Calculated properties

When an individual Si atom on the (110) surface of Al is calculated with r2SCAN+rVV10, the nearest-neighbour distance to Al at the saddle point for the most facile hop is 2.42 Å, the height above the topmost atom of the clean surface at the saddle point of the lowest-barrier hop is 1.16 Å, the Bader charge at the saddle point of the lowest-barrier hop is -1.77 e and the magnitude of the Hirshfeld atomic spin population N↑ − N↓ of the adatom at the easiest hop's saddle point is 0.00 Bohr magnetons.